Calculated properties

Formula; Space group; System; Theory; Result
K2SiO3; Cmce; -; HSE; calculated min. direct gap 6.08 eV
Li2PaBr6; Pnnm; -; r²SCAN+rVV10; volume per atom 28.4 Å³ per atom
NiCu8Ge3; P63; -; r²SCAN; "volumetric mass density 8.49 g/cm^3; ΔE vs. competing phases 64 meV/atom; E_coh per atom 3.93 eV atom⁻¹; D(E_F) 0.32 per eV per atom"
Ba18Y11IrMo6O54; P-1; -; r²SCAN; net magnetic moment μ 0.00 μ_B/atom
FeNiAl2; Fm-3m; neutral Fe-site vacancy; r²SCAN; ΔM_tot per vacancy 1.47 μ_B
ErCuO2; P63/mmc; -; r²SCAN; "energy of the self-trapped hole level above the valence band maximum 0.96 eV; E_ST(h⁺) 0.23 eV"
PaCo4Te; R3m; -; r²SCAN; "largest atom-resolved magnetic moment 1.76 μ_B; magnetisation μ_0M 0.63 T; modulus of the electron spin polarization P(E_F) 94 %"
LaRuSi3; I4mm; -; LDA; volume per atom 17.4 Å³ per atom
B5C2N5; Cc; -; r²SCAN+rVV10; ΔH_f -1.14 eV atom⁻¹
NaNi2CoO4; P21/m; -; r²SCAN+U+rVV10; volume per atom 9.1 Å³ per atom
Ag2Sc2ZrO6; C2/m; -; r²SCAN; ΔH_f -2.73 eV atom⁻¹
ScZrC; F-43m; neutral C vacancy, C-rich; r²SCAN; defect formation energy 2.63 eV
Zn4NiS5; I-4; -; HSE; volume per atom 19.7 Å³ per atom
Ag15CuCd8Ge8OSe31; P1; -; HSEsol; volumetric mass density 5.83 g/cm^3
HfGa7Sb8; F-43m; -; r²SCAN+rVV10; net magnetic moment μ 0.00 μ_B/atom
Rb2MgBr4; I4/mmm; -; HSE; calculated electronic band gap 5.04 eV
Pb5Zr2Ti3O15; Pmm2; substitutional Tl on the Pb site; the study of a defect (r²SCAN, against HSE06's band edges, with one trapped carrier's self-interaction removed); "acceptor-related emission peak energy 1.96 eV; formation energy of the defect with the Fermi level at mid-gap, under growth conditions that favour it -0.26 eV"
Ge15Si8; Pm-3n; -; r²SCAN+rVV10; K_0 70 GPa
N3SO2F; Cc; (010) surface; r²SCAN+rVV10; E_surf 0.11 J/m2
Sr2MgCdAs2Se; R3m; -; r²SCAN; "rigidity modulus 34 GPa; Young's modulus 84 GPa"
Sr3Nb2O7; I4/mmm; -; r²SCAN; "elongation of the Wulff shape 1; flatness of the equilibrium crystal habit 1.15; fraction of the Wulff shape covered by the predominant {hkl} family 29 %; average surface energy of the equilibrium crystal shape 1.05 J/m2; 5 nm particle formation energy -2.951 eV atom⁻¹; sphericity of the Wulff shape 0.92"
Hg2CdSe3; Cc; -; HSE06 with spin-orbit coupling; calculated electronic band gap 0.25 eV
Ti7Pt6Cu3N3; Pm-3m; -; r²SCAN; net magnetic moment μ 0.00 μ_B/atom
Tl2Mg2S3; R-3m; -; GGA-PBEsol; "volumetric mass density 5.81 g/cm^3; ΔE vs. competing phases 28 meV/atom"